Computed values

Formula & Symmetry & Case & Functional & Remark & Surface formation energy [J/m2] \\
\hline
YPd2ZnGa2 & P-3m1 & (11-20) surface, 8.5 Å film & r²SCAN & - & 1.34 \\
tetragonal TiCuSn$_4$(101) slab & P4/mcc & 6.3 Å slab & GGA-PBEsol & - & 0.79 \\
rhombohedral RuCo$_3$Ni$_3$(11$\bar{2}$0) slab & R3m & 5.0 Å slab & GGA-PBEsol & - & 2.77 \\
orthorhombic La$_3$FeC$_3$(001) slab & Cmcm & 5.4 Å slab & HSE06 & doubtful: it includes the strain energy of another functional's geometry & 0.86 \\
orthorhombic Ba$_2$SrAg(100) slab & Pnma & 8.5 Å slab & MACE-MPA-0 (machine-learned potential) & - & 0.34 \\
monoclinic Ca$_3$N$_2$(100) slab & C2/m & 4.9 Å slab & PET-OMAD-S (machine-learned potential) & - & 0.84 \\
tetragonal TaRh$_2$Zn(100) slab & I4/mmm & 8.1 Å slab & WC & doubtful: it includes the strain energy of another functional's geometry & 2.79 \\
rhombohedral BeCd$_2$ZnS$_4$(11$\bar{2}$0) slab & R3m & 3.8 Å slab & GGA-PBEsol & - & 0.28 \\
tetragonal La$_2$Y$_2$Ge$_2$O(100) slab & I4/mmm & 4.5 Å slab & r²SCAN+D3(BJ)-ATM & - & 1.07 \\
monoclinic Rb$_2$VF$_2$Cl$_4$(110) slab & C2/m & 22.4 Å slab & r²SCAN+D3(BJ)-ATM & - & 0.15 \\
tetragonal BaPdCuSb$_2$(100) slab & P4/nmm & 7.0 Å slab & GGA-PBEsol & - & 0.81 \\
tetragonal PdAl$_4$Si(110) slab & I4$_1$/amd & 8.4 Å slab & LDA & doubtful: it includes the strain energy of another functional's geometry & 1.30 \\
tetragonal Mo$_5$Al$_3$(001) slab & I4/mcm & 8.8 Å slab & PET-MAD-S 1.6 (machine-learned potential) & - & 2.56 \\
monoclinic Sc$_5$SiS$_5$(100) slab & C2/m & 5.5 Å slab & r²SCAN+D3(BJ) & - & 1.86 \\
Cs2AuBr7 & I4/mmm & (100) surface, 4.0 Å film & PET-OMAD-S+D3(BJ) (machine-learned potential) & - & 0.23 \\
NbFeIrAl & F-43m & (110) surface, 6.4 Å film & HISS & doubtful: it includes the strain energy of another functional's geometry & 1.74 \\
hexagonal Mn(0001) slab & P6$_3$/mmc & 9.9 Å slab & GGA-PBEsol & - & 3.03 \\
cubic PdPS(001) slab & P2$_1$3 & 8.7 Å slab & r²SCAN & doubtful: it includes the strain energy of another functional's geometry & 0.45 \\
FrTlCl3 & Fm-3m & (110) surface, 15.6 Å film & r²SCAN+D4 & - & 0.18 \\
NiAs-type MgSe(11$\bar{2}$0) slab & - & 11.5 Å slab & HISS+SOC & doubtful: it includes the strain energy of another functional's geometry & 0.63 \\
perovskite MnTiO$_3$(001) slab & - & 10.2 Å slab & rigid-ion Morse (force field) & not the ground state & 1.72 \\
Ga3BNAs3 & Cm & (010) surface, 5.5 Å film & GGA-PBEsol & - & 0.50 \\
trigonal Al$_4$AsSb$_3$(11$\bar{2}$0) slab & P3m1 & 10.6 Å slab & LDA & doubtful: it includes the strain energy of another functional's geometry & 0.65 \\
Zr2PdSe6 & C2/m & (100) surface, 9.9 Å film & PET-OMAD-S (machine-learned potential) & - & 0.64 \\